Simulation summary

formula  symmetry  theory  remark  result
Al2AgZn  P4/mmm  r²SCAN  -  mass density 5.892 g/cm3; ⟨dNN⟩ 2.809 Å; unit-cell edge length a 2.818 Å; c 8.066 Å; average distance from the Zn site to its 8 nearest neighbors 2.806 Å
PdTi8  I4/mmm  HISS  -  calculated band gap Eg 0.00 eV
PtSnSSe3  P3m1  r²SCAN+D3(BJ)  without LO-TO splitting  highest-frequency Γ mode without LO–TO splitting 324 1/cm
BiIn2O2  Fmmm  HSE06  -  density of states N(E) averaged over approximately EF ± 0.4 eV 0.247 states/eV per atom